First-principles data

Zr₄Te₃SSe₄, isolated sheet
functional: hybrid DFT (HSE06)
remark: doubtful: it includes the strain energy of another functional's geometry
ΔE_mix vs. isostructural 2D ZrSSe and 2D ZrTeSe: -0.652 meV atom⁻¹